First-principles data

Sc<sub>2</sub>MgIn (space group Fm-3m) by DFT (r2SCAN) → cell volume per atom 22.4 Å3/atom
Sr<sub>2</sub>Ag<sub>4</sub>BiSb<sub>3</sub> (space group P-4m2) by r²SCAN+rVV10 → plasma energy 4.34 eV, √⟨v_F²⟩ 9.07 ×10⁵ m/s, ρ<sub>0λ</sub> product 24.6 ×10⁻¹⁶ Ω m², minimum plasma frequency 1.31 eV, largest principal plasma frequency 5.24 eV, best-axis ρλ 17.2 ×10⁻¹⁶ Ω m²
KPbCr<sub>2</sub>F<sub>9</sub> (space group Pnma) by hybrid DFT (HSE06) → calculated smallest direct band-gap energy E<sub>g</sub>,dir 5.48 eV, calculated band gap including spin-orbit coupling 5.41 eV
LaGa<sub>2</sub>Al<sub>4</sub> (space group Cmmm) by DFT (r2SCAN) → Ga quadrupolar coupling constant C<sub>Q</sub> (absolute value) 6.55 MHz, highest-frequency Ga NQR line 3.47 MHz
Ca2Rh4PtB4 (space group Fmmm) by DFT (r2SCAN) → E<sub>f</sub> -0.73 eV atom⁻¹
Li<sub>2</sub>SrNbF<sub>8</sub> (space group I-4) by DFT (r2SCAN) → principal EFG component V<sub>zz</sub> at the Sr site -4.99 ×10²¹ V/m², EFG asymmetry (Sr) 0.00, Sr quadrupolar coupling constant C<sub>Q</sub> (absolute value) 36.8 MHz, highest-frequency Sr NQR line 6.13 MHz, principal EFG component V<sub>zz</sub> at the Nb site 15.0 ×10²¹ V/m², EFG asymmetry (Nb) 0.00
TiNb<sub>6</sub>V (space group Cmmm) by DFT (r2SCAN) → Nb–V nearest-neighbor distance 2.78 angstrom, Nb–Nb nearest-neighbor distance 2.81 angstrom, Ti–Nb nearest-neighbor distance 2.85 angstrom
Na<sub>4</sub>Fe<sub>3</sub>AlO<sub>8</sub> (space group P1) by r²SCAN+U → principal EFG component V<sub>zz</sub> at the Al site 0.188 ×10²¹ V/m², EFG asymmetry (Al) 0.55, Al quadrupolar coupling constant C<sub>Q</sub> (absolute value) 0.667 MHz, highest-frequency Al NQR line 0.190 MHz
BiIn<sub>2</sub>WO<sub>8</sub> (space group Cmmm) by DFT (r2SCAN) (remark: metallic, and in good metals electrons carry most of the heat) → bulk-to-shear modulus ratio 2.33, longitudinal acoustic velocity 5.77 km/s, S-wave velocity V<sub>S</sub> 3.02 km/s, average sound speed v<sub>avg</sub> 3.37 km/s, Debye temperature 427 K, minimum phonon thermal conductivity 1.2 W m⁻¹ K⁻¹
MnCo<sub>8</sub> (space group I4/mmm) by DFT (r2SCAN) → d(log moment)/d(log volume) 0.48, bulk modulus of elasticity 191 GPa
Ti<sub>12</sub>AlSn<sub>3</sub> (space group Pmmm) by DFT (r2SCAN) → Ti 3d PDOS at E<sub>F</sub> (states/eV/Ti atom) 0.90, Al 3p PDOS at E<sub>F</sub> (states/eV/Al atom) 0.19, Sn 5s PDOS at E<sub>F</sub> (states/eV/Sn atom) 0.013, Sn 5p PDOS at E<sub>F</sub> (states/eV/Sn atom) 0.13
TaNi<sub>5</sub> (space group F-43m) by DFT (r2SCAN) → Ni–Ni nearest-neighbor distance 2.29 angstrom, Ta–Ni nearest-neighbor distance 2.70 angstrom
IrSbS (space group Pbca) by DFT (r2SCAN) → mean Bader charge on iridium atoms -0.22 e, mean Bader charge on antimony atoms 0.80 e, mean Bader charge on sulfur atoms -0.59 e
Rb<sub>4</sub>Ce<sub>3</sub>S<sub>8</sub> (space group R-3m) by r²SCAN + spin-orbit coupling → band gap E<sub>g</sub> including spin-orbit coupling (r2SCAN) 0.97 eV
Ag8OF6 (space group R-3) by hybrid DFT (HSE06) → calculated bandgap 0.72 eV
CsWSbO<sub>6</sub> (space group Ima2) by DFT (r2SCAN) → bulk modulus of elasticity 120 GPa
TiPd<sub>2</sub>Ag (space group P4/mmm) by DFT (r2SCAN) → L* 78, colour parameter a* 3, CIE b* 3, CIELAB chroma C* 5
Cu<sub>2</sub>VTe<sub>3</sub> (space group C2/m) by DFT (r2SCAN) → mean Bader charge on copper atoms 0.15 e, mean Bader charge on vanadium atoms 1.17 e, mean Bader charge on tellurium atoms -0.49 e
CsIrO<sub>4</sub> (space group C2/c) by r²SCAN shifted to the HSE06 gap → calculated excess of the optical onset over the energy gap 0.14 eV, energy at which direct absorption first reaches 10 per micrometre 3.12 eV, coefficient of direct absorption for 589 nm light 2.0 per μm, ideal PCE at 0.5 μm absorber thickness (direct transitions only) 16.0 %
C<sub>6</sub>H<sub>13</sub>Cl<sub>3</sub>CoN<sub>2</sub> (space group P2<sub>1</sub>) by r²SCAN+rVV10 → mean Bader charge on nitrogen atoms -1.07 e, mean Bader charge on hydrogen atoms 0.11 e, mean Bader charge on cobalt atoms 1.16 e, mean Bader charge on carbon atoms 0.26 e, mean Bader charge on chlorine atoms -0.69 e
IrPtZn<sub>2</sub> (space group P4/mmm) by DFT (r2SCAN) → L* 80, colour parameter a* -2, CIE b* 6, CIELAB chroma C* 6
C<sub>12</sub>H<sub>15</sub>BrN<sub>2</sub>O<sub>2</sub> (space group P2<sub>1</sub>/m) by hybrid DFT (HSE06) → calculated bandgap 4.18 eV
AgIr<sub>2</sub>S<sub>4</sub> (space group Fd-3m) by DFT (r2SCAN) → unscreened free-electron (Drude) plasma energy 2.10 eV, lowest plasmon excitation energy 21.28 eV, solar absorptance α<sub>s</sub> (opaque) 67 %, visible light transmittance of a 10 nm film 53 %, absorptive part ε<sub>2</sub> of the interband dielectric function averaged from 800 to 2500 nm 6.5
Sc<sub>3</sub>Al<sub>2</sub>Ge<sub>4</sub> (space group C2/m) by DFT (r2SCAN) → E<sub>f</sub> -0.61 eV atom⁻¹